Computed values

- RhIrTi<sub>4</sub> (#123), (101) surface plane, 8.7 Å film: PBEsol surface energy 2.6 J/m2
- Nb<sub>3</sub>HfC<sub>2</sub>N<sub>2</sub> (#8), (010) surface plane, 4.6 Å film: optB88-vdW (remark: doubtful: it includes the strain energy of another functional's geometry) surface energy 3.1 J/m2
- MnP-type iridium monosilicide, (110) surface plane, 9.8 Å film: r2SCAN surface energy 2.2 J/m2
- AlRu<sub>2</sub>P (#63), (100) surface plane, 7.7 Å film: SOGGA (remark: doubtful: it includes the strain energy of another functional's geometry) surface energy 2.5 J/m2